First-principles data

TiVAl2 (space group P4/mmm)
functional: DFT-PBEsol
DOS within ~0.2 eV of EF: 0.764 states/eV per atom
Fermi velocity averaged over the Fermi surface: 3.730 10⁵ m/s